* otherwise H-covered Si(111), reaction SiCl4(g) → SiCl3* + Cl* (dissociative adsorption) at two neighbouring top atoms (bare Si and bare Si), 1.15 nm² cell: transition-state theory on RPBE//r2SCAN+rVV10 (remark: r2SCAN+rVV10 missed its lab check on barriers) log10 of the reaction rate per free site in s⁻¹ from the gas at 1 Torr and 400 °C -4.6, log10 of the reaction rate per free site in s⁻¹ from the gas at 1 Torr and 600 °C -3.0, log10 of the reaction rate per free site in s⁻¹ from the gas at 1 Torr and 800 °C -2.0, log10 of the reaction rate per free site in s⁻¹ from the gas at 1 Torr and 1000 °C -1.3
* (415̄1) TB in h.c.p. Ru: GGA-PBEsol (remark: the same calculation in r2SCAN missed its lab check) γGB 2.386 J/m²
* gaseous TiCp(NMe2)3, name: (cyclopentadienyl)tris(dimethylamido)titanium: ωB97M-V without VV10//ωB97X-D3(BJ) (remark: not checked against measurements) orientationally averaged static electronic polarizability 29.5 Å3
* amorphous HfO2 with 6.7 OH per nm², reaction O-H* + MoO2Cl2 → O-MoO2Cl* + HCl (first ligand exchange), 1.19 nm² cell: r2SCAN+rVV10 (remark: one patch of a glass that a learned potential made; other bonds change too) ZPE(separated products) − ZPE(separated reactants) -0.12 eV
* interstitial O in amorphous In-Ga oxide (In:Ga = 1:2), at a site where it rests at charge 0 as a peroxide ion, with O bonded to Ga at 1.95 Å, In at 2.31 Å, In at 2.54 Å, and O bonded to In at 2.19 Å, In at 2.22 Å, In at 2.49 Å: DD-PBE0 (remark: a learned potential made the glass; not checked against measurements, and a related check on crystals missed; a single hole may be bound too weakly; one site in one model) effective correlation energy U 0.07 eV
* amorphous InGaZnO₄ quenched at 3 K/ps, Ga atom (bonded to 4 O; 2.34 Å from the defect) at interstitial H (charge +1; as a hydroxyl; nearest metals Ga at 2.3 Å, In at 2.5 Å, In at 2.8 Å, In at 3.1 Å and Zn at 3.2 Å): r²SCAN (remark: such values missed their lab check; a learned potential made the glass) ⁷¹Ga quadrupolar coupling constant C_Q 16.0 MHz, asymmetry ηQ of the quadrupole coupling tensor 0.48
* the gas-phase ion-pair formation e⁻ + SiH3(NH2) → SiH2(NH2)⁺ + H⁻ + e⁻: B2GP-PLYP-D3(BJ)//ωB97X-D3(BJ) (remark: not checked against measurements) thermochemical threshold at 0 K 9.88 eV
* antipolar orthorhombic Pbca Hf₀.₅Zr₀.₅O₂ with a titanium cation fraction of 6.25%, film constrained in plane to the (111) net of the polar phase, biaxially strained by 0%, own lowest-energy orientation, alloy modeled by one Hf₁₅Zr₁₅Ti₂O₆₄ SQS: LDA (remark: not checked against measurements) calculated bandgap (counting any defect levels) 3.05 eV
* Σ17 [11̄0] symmetric tilt grain boundary on the (223) plane of rocksalt TaC: r²SCAN (remark: not checked against measurements) work of separation into two free surfaces 4.74 J/m²
* Ni(CH₂CHCH)* dissociation to Ni* + CH₂CHCH* over Si-terminated NiSi₂(111): RPBE//rev-vdW-DF2 (remark: the saddle is mainly another motion than the bond's breaking) intrinsic activation energy of the surface step, from the adsorbed reactant 0.76 eV
* RuF₄* → RuF₃* + F* on the Al-terminated RuAl(100) surface: harmonic transition-state theory on r2SCAN+rVV10//rev-vdW-DF2 (remark: the same calculation in rev-vdW-DF2 missed its lab check on barriers; further bonds break past the saddle) log₁₀ of the forward rate constant kf (s⁻¹) at 200 °C 5.8, log₁₀ of the forward rate constant kf (s⁻¹) at 300 °C 7.2, log₁₀ of the forward rate constant kf (s⁻¹) at 400 °C 8.1, log10(k_rev/s⁻¹) at 300 °C, per site at unit coverages 11.4
* wurtzite AlN containing 50 at.% scandium relative to total cations, (0001) film, +2% epitaxial strain, one Al₂₄Sc₂₄N₄₈ SQS supercell: r²SCAN (remark: not checked against measurements) a-axis lattice parameter 3.444 Å, cell length c 4.665 Å
* clean copper (111) surface, reaction [C6H5S]* + HfCl4 → Cl* + [C6H5S]HfCl3 at a full inhibitor layer of benzenethiol (bound by PhSH → C6H5S* + ½ H2; 5.4 per nm²), less one molecule per cell,, 1.48 nm² supercell: rev-vdW-DF2//r2SCAN+rVV10 (remark: not checked against measurements) E(separated products) − E(separated reactants) 0.90 eV
* Si₃Ge in the P-4m2 structure with 12.5% Te occupancy of the Ge sublattice (1.5×10²¹ cm⁻³), ordered alloy supercell, periodic charge-neutral doping, pristine r2SCAN lattice constants, SOC not included: LAK on r2SCAN geometries (remark: the same calculation in HSE06 missed its lab check; the sampled k-points may miss some valleys) optical effective mass m*_opt of the dopant-free host with as many extra electrons and a uniform neutralizing background 0.468 m₀, unscreened ħω_p (undoped host, same electron count, jellium background) 2.98 eV
* BuPO3H2 adsorbed on amorphous SiO2 with 4.1 OH per nm², coverage 0.69 per nm², intact: r2SCAN+rVV10 (remark: one small patch, and a learned potential made the glass; the surface is metastable, as it has a lower form) surface distortion energy 0.23 eV, distortion energy of the adsorbate, E_dist,ads 0.14 eV, ΔE_int of the deformed adsorbate and slab -1.96 eV, nonlocal dispersion contribution to the adsorption energy -0.50 eV
* the gas-phase dissociative electron attachment e⁻ + SiMe(NC4H8) → Si(NC4H8)⁻ + CH3, ligand: pyrrolidino: CCSD(T)//ωB97X-D3(BJ) (remark: not checked against measurements; a ground state's spin is unsure) thermochemical threshold at 0 K 2.89 eV
* rhombohedral boron carbide: RPBE//rev-vdW-DF2 (remark: not checked against measurements) E_f -0.03 eV per atom; vs experiment: formation enthalpy = -17.1 kcal/mol, or -0.148 eV/atom (298 K)
* Al₃Lu (Pm3̄m, no. 221), vacancy on the lutetium sublattice (V_Lu): r²SCAN (remark: not checked against measurements; a lower path may exist) activation volume for migration 15.1 Å3, harmonic transition state theory (hTST) attempt frequency 420 THz, absolute value of the saddle-point imaginary phonon frequency 2.2 THz
* gaseous Ni(CO)(PH3), name: carbonyl(phosphine)nickel: ωB97M-V//ωB97X-D3(BJ) energy of the relaxed cation relative to the cation at the neutral geometry -0.36 eV
* β-silicon nitride (P6₃/m, no. 176), aluminum–oxygen complex (Al_Si–Oᵢ), charge 0, spin 1/2, about C1 symmetry, nucleus: O with 1 N at 1.44 Å and 1 Al at 1.99 Å, part of the defect and with the most spin: r2SCAN on HSE06 geometries (remark: in a test radical the isotropic part was over 25% off the all-electron value) ¹⁷O hyperfine coupling (Axx + Ayy + Azz)/3 -57.3 MHz, electron–nuclear dipolar coupling constant T for ¹⁷O (A∥ = A_iso + 2T) -73.0 MHz
* a free-standing (111) film of 5 cation layers cut from polar orthorhombic (Pca21) Hf0.5Zr0.5O2, polar axis c, Hf and Zr in alternate planes, with 1 NH3 taken up on each face per 45 Å² cell: r2SCAN+rVV10 (remark: not checked against measurements) polar displacement at the film center normalized to the bulk value (along the bulk polar direction) 77 %, abs. IP polar displacement, cations vs. anions, film center 0.222 Å, out-of-plane cation displacement relative to the anions at the slab centre (towards the positive face) 0.065 Å
* Ni–Kr pair (neutral atoms, isolated), for the lowest-energy unrestricted determinant found: scalar-relativistic r2SCAN ⟨S²⟩ value at R = 1.2 Å 0.00, ⟨S²⟩ value at R = 1.3 Å 0.00, ⟨S²⟩ value at R = 1.4 Å 0.00, ⟨S²⟩ value at R = 1.5 Å 0.00, ⟨S²⟩ value at R = 1.6 Å 0.00, ⟨S²⟩ value at R = 1.8 Å 0.00
* CH₂CHCH(ads) on CoSi₂(111) with Si termination: rev-vdW-DF2 net atoms-in-molecules (AIM) charge of the adsorbate -1.33 e, work function change upon adsorption at one adsorbate per 1.12 nm² -0.47 eV, top harmonic vibrational frequency of the adsorbed species 3047 cm^-1
* organosilicate glass (SiCOH) with two methyl groups to three Si (modelled as Si27C18O45H54), one triplet O2 molecule, at one cell's lowest site, centred 2.67 Å from the nearest atom of the undisturbed glass, closest contact O to H 2.61 Å, at rest: r2SCAN+rVV10 (remark: the glass is a bond-switching model; the search can miss sites where the gas takes an electron or reacts) overall charge on the molecule by Bader partitioning -0.03 e, retained fraction of the free molecule's spin moment, m/m_free 0.99, intramolecular bond length 1.225 Å, largest single-atom displacement of the glass network 0.10 Å, glass strain energy 0.01 eV